Computed values

## Zn-for-Si substitution near the interface of a-SiO2 capping a-InGaZnO4 (model 2), within a-SiO2, 0.9 Å beyond interface 2, first shell of 4 O
HISS results
remark: one site in one model; shallow levels aren't counted; includes a wider rearrangement of the stack
stable charge with the Fermi level at the VBM of amorphous InGaZnO4: -1 e
stable charge with the Fermi level at the CBM of amorphous InGaZnO4: -2 e

## the gas-phase ion-pair formation e⁻ + Ta(NtBu)(NMe2)2 → Ta(NtBu)(NMe2)⁻ + NMe2⁺ (rearranged) + e⁻
PBE0-D3(BJ)//ωB97X-D3(BJ) results
remark: not checked against measurements
thermochemical threshold energy at 0 K: 9.25 eV

## hydroxylated m-ZrO2(-111) (2.3 terminal OH, 2.3 bridging OH and 2.3 H2O per nm²), reaction O-H* + SiH3(NiPr2) → O-SiH3* + HNiPr2 (first ligand exchange), 1.33 nm² supercell
r²SCAN+rVV10 results
remark: this method missed its lab check on barriers; other bonds change too
activation barrier (from the adsorbed state): 0.09 eV
transition-state energy (relative to the separated reactants): -1.01 eV
reverse barrier (from the adsorbed products): 0.40 eV

## SiClF3* → SiF3* + Cl* on Si/Ti-terminated Ti5Si3(0001)
r²SCAN+rVV10//rev-vdW-DF2 results
remark: the same calculation in rev-vdW-DF2 missed its lab check; run without spin, with rev-vdW-DF2's change with spin added; the program warned about an electronic state
activation barrier from the adsorbed reactant: 0.60 eV
energy of the transition state relative to the gas-phase reactant: -1.39 eV